DFT results

Nb2W5 (R-3m, No. 166) | PET-MAD-S 1.6 (machine-learned potential) | formation energy: 0.0 eV/atom